First-principles data

* NaLi2CrO4 [I-42m], neutral Cr vacancy (V_Cr), 32-atom simulation cell: DFT-PBEsol density of states within about 0.4 eV of the Fermi energy 0.333 states/eV per atom, DOS spin polarization near EF -54.37 %, net μ_spin per cell 2 Bohr magnetons, largest local magnetic moment (spin contribution) 0.526 Bohr magnetons
* LaScGa6 [P4/mmm]: hybrid DFT (HSE06) density of states within about 0.4 eV of the Fermi energy 0.367 states/eV per atom
* Pt4Ni4Ge5Si3 [Cm], neutral Pt-on-Ge antisite (site 1 of 4), 32-atom cell: hybrid DFT (HSE06) density of states within about 0.4 eV of the Fermi energy 0.236 states/eV per atom
* Ir2Cu3Al5 [C2/m], neutral Ir self-interstitial (Ir_i), 30-atom simulation cell: DFT (LDA) density of states within about 0.4 eV of the Fermi energy 0.325 states/eV per atom
* rock-salt yttrium monosulphide, substitutional Se on the S site (Se_S), 6.25% Se-doped: hybrid DFT (HSE06) density of states within about 0.4 eV of the Fermi energy 0.404 states/eV per atom
* Ti3GeN [Cmcm]: DFT-PBEsol density of states within about 0.4 eV of the Fermi energy 0.544 states/eV per atom
* InSnSe3 [P-1], neutral Se vacancy (V_Se) (next to 2 In and 1 Sn), 30-atom simulation cell: DFT (LDA) (remark: doubtful: the average over energy may be far from the value at the Fermi level itself, and can even change the other way) density of states within about 0.4 eV of the Fermi energy 0.191 states/eV per atom
* MnFe3Ni4 [P2/m], neutral antisite Mn on the Ni sublattice (Mn_Ni) (next to 8 Fe and 4 Ni), 32-atom simulation cell: r²SCAN+rVV10 density of states within about 0.4 eV of the Fermi energy 0.620 states/eV per atom, DOS spin polarization near EF -53.17 %, net μ_spin per cell 63.39 Bohr magnetons, largest local magnetic moment (spin contribution) 3.611 Bohr magnetons
* Hf2C [P-3m1]: DFT-PBEsol density of states within about 0.4 eV of the Fermi energy 0.705 states/eV per atom, GH 69.27 GPa, isotropic Young's modulus in the Voigt–Reuss–Hill (VRH) scheme 178.7 GPa, stiffness matrix element C11 323.6 GPa, stiffness matrix element C12 53.16 GPa, stiffness matrix element C13 63.18 GPa
* Co2AuTe4 [I41/amd]: HISS density of states within about 0.4 eV of the Fermi energy 0.244 states/eV per atom
* CaMg8Y3 [P3m1]: TASK density of states within about 0.4 eV of the Fermi energy 0.655 states/eV per atom
* La2Au4Ga3Al [C222], Zn substituting for Au (site 2 of 3), 1 in 12: hybrid DFT (HSE06) density of states within about 0.4 eV of the Fermi energy 0.394 states/eV per atom